Simulation summary

compound & symmetry & system & functional & surface energy [J/m²] \\
\hline
Pt3AgSn4 & P63/mmc & (21-30) surface & r2SCAN & 1.0 \\
Mg2Hf5O12 & P1 & (02-1) surface & r2SCAN & 1.2 \\
YThCu6Be4 & P6/mmm & (11-21) surface & r2SCAN & 1.8 \\
cubic LiPt$_{2}$Be & No. 225 & (331) surface plane & PBEsol & 2.1 \\